Compound	Symmetry	Functional	Result
orthorhombic Y4InTe2	Cmcm	r2SCAN+rVV10	unscreened intraband plasma energy 2.05 eV; minimum unscreened ħω_p over polarizations 1.48 eV; lowest bulk plasmon energy 13.78 eV; solar absorptance of an opaque sample 54 %; light transmittance τ_v of a 10 nm layer 39 %; spectral width of the hyperbolic regime 0.00 eV
AgNbTe2	Cm	r2SCAN+rVV10	5p-projected electron count per Te site in the occupied bands 4.3; barycentre of the filled part of the Te 5p band referenced to the Fermi energy -3.51 eV
tetragonal Sr2Pt3GaSn4	P-4m2	r2SCAN	average Bader charge of Sr 1.43 e; average Bader charge of Pt -1.38 e; average Bader charge of Ga -0.09 e; average Bader charge of Sn 0.34 e
trigonal Tl3MgNi2F9	P-3m1	r2SCAN+U	energy offset ΔE to the next same-spin valence band 0.06 eV